Simulation summary

[PET-MAD-S 1.6 (machine-learned potential)] GaZn2AgTe4 (No. 6): bulk modulus = 44 GPa
[GGA-PBEsol] V5S8 (No. 12), point defect Sb_V (site 1 of 3), substituted fraction x = 1/10: density of states within about 0.4 eV of the Fermi level = 0.614 states/eV per atom, spin polarisation near the Fermi level = 13.76 %, net spin moment of the cell = 2.098 μB, largest spin moment on one atom = 1.565 μB
[r²SCAN] Nb3Ti4 (No. 139), (110) surface, film thickness 6.9 Å: mean distance to the nearest neighbour = 2.702 Å, distance between the film's outermost nuclei = 4.545 Å, shortest distance between two atoms = 2.662 Å
[GGA-PBEsol] PdNiIn4 (Fmmm), neutral Ni interstitial, 24-atom cell, from the pure elements: defect formation energy = 0.2 eV
[r²SCAN] KAu3Sn3 (Pmmn), (001) surface, 9.3 Å film: density of states within about 0.2 eV of the Fermi level = 0.405 states/eV per atom
[r2SCAN+D3(BJ)] NbTe5 (No. 63), point defect Ta_Nb, substituted fraction x = 1/6 (remark: doubtful: the cells may differ in a second way, such as a distortion that only some of them made, so their differences needn't come from the stated change): density of states within about 0.4 eV of the Fermi level = 0.395 states/eV per atom
[vdW-DF2] Ga7InPSb7 (No. 8), point defect V_Ga⁰ (site 7 of 7), 32 atoms per supercell, pure elements as reference (remark: doubtful: it includes the strain energy of another functional's geometry): defect formation energy = 0.7 eV
[HSE12] TiAgIn (C2/m), (100) surface, 21.4 Å film (remark: doubtful): work function = 4.1 eV
[MS-PBEl] ScYSb (No. 129), (100) surface, film thickness 8.6 Å (remark: doubtful: it includes the strain energy of another functional's geometry): surface energy = 1.2 J/m²
[GGA-PBEsol] Pt2CoZr (No. 139): longitudinal speed of sound in a polycrystal = 4.939 km/s, transverse speed of sound in a polycrystal = 2.636 km/s, elastic Debye temperature = 354.8 K
[r²SCAN] YbPt2 (Fd-3m) (remark: doubtful): density of states within about 0.4 eV of the Fermi level = 4.350 states/eV per atom
[DFT-LDA] CaSiN2 (I-42d): mean electron mass = 1.28 electron masses
[HSE] AlB2-type TaB2 (P6/mmm), O substituting for B, 1 in 16 (remark: doubtful): substitution energy = 1.1 eV
[HSE] Ag2S3 (No. 43): calculated smallest direct gap = 1.989 eV
[AM05] Ag3Te2 (No. 113): density of states within about 0.2 eV of the Fermi level = 0.728 states/eV per atom
[HISS] SrMgZn (P-6m2), Al substituting for Zn, 1 in 12: density of states within about 0.4 eV of the Fermi level = 0.621 states/eV per atom
[GGA-PBEsol] Ga6N5As (No. 8), point defect O_i⁰, 24 atoms per supercell, pure elements as reference: defect formation energy = -0.5 eV
[LAK] Sn2MgO3 (No. 59), point defect V_Mg⁰, 24 atoms per supercell, pure elements as reference (remark: doubtful: it includes the strain energy of another functional's geometry): defect formation energy = 4.9 eV
[SevenNet-0+D3(BJ) (machine-learned potential)] Y2GeCl2 (No. 166): lowest optical phonon at the zone centre (negative if imaginary) = 83.43 cm⁻¹
[vdW-DF3-opt2] Sr2CuGe2 (C2/m), (001) surface, 9.9 Å film (remark: doubtful: it includes the strain energy of another functional's geometry): surface energy = 0.9 J/m²
[r²SCAN] Ir2CaSiGe (No. 129), (100) surface, film thickness 6.2 Å: density of states within about 0.2 eV of the Fermi level = 0.490 states/eV per atom
[r²SCAN] AlIn2As2Sb (No. 119), (100) surface, film thickness 4.3 Å: electron affinity = 3.6 eV
[PET-OMat-S (machine-learned potential)] AuMnSe4 (No. 10): shear modulus (Hill average) = 22.00 GPa, Young's modulus (Hill average) = 52.16 GPa, Poisson's ratio (Hill average) = 0.186
[mBEEF] sinoite (Si2N2O): calculated widest gap near the Fermi level = 5.874 eV, calculated gap between filled and empty levels = 5.874 eV
[r2SCAN+D3(BJ)] ZrTeSe4 (P2/m), V substituting for Zr, 1 in 4: calculated widest gap near the Fermi level = 0.439 eV, calculated gap between filled and empty levels = 0.000 eV
[MACE-MPA-0 (machine-learned potential)] Sr2P (No. 227), (110) surface, film thickness 11.0 Å: surface energy = 0.6 J/m²
[HSE] Ni3Ta2 (No. 129), (100) surface, film thickness 4.7 Å: density of states within about 0.2 eV of the Fermi level = 0.688 states/eV per atom
[r²SCAN] CuTlF3 (No. 140), (100) surface, film thickness 8.9 Å: mean distance to the nearest neighbour = 2.050 Å, distance between the film's outermost nuclei = 8.299 Å, shortest distance between two atoms = 1.814 Å
[GGA-PBEsol] Hg3Cd2S2Te3 (No. 160): energy of formation = -0.3 eV per atom
[r²SCAN] BiZn3Pd12 (No. 123): lattice constant a = 3.997 Å, lattice constant c = 15.22 Å
[GGA-PBEsol] InAl5P2Bi4 (No. 1): lattice constant a = 4.303 Å, lattice constant b = 8.675 Å, lattice constant c = 9.666 Å, density = 5.574 g/cm³, mean distance to the nearest neighbour = 2.547 Å, mean distance from Bi to its 4 nearest neighbours = 2.736 Å
[HSE] Nb3Zn (Pm-3n), neutral Nb vacancy, 32-atom cell, Zn-rich (remark: doubtful: it includes the strain energy of another functional's geometry): defect formation energy = 2.0 eV